{"compound": "rutile hafnium oxide", "method": "HSE06@PBE", "computed smallest valence-to-conduction band gap at the same k-point [eV]": 5.699, "experiment": "HfO2 (phase not stated): smallest direct gap = 5.9 eV"}
{"compound": "CsCl-type TaMo", "method": "PBE", "density of states within about 0.2 eV of the Fermi energy [states/eV per atom]": 0.585, "mean magnitude of the group velocity on the Fermi surface [10⁵ m/s]": 8.087}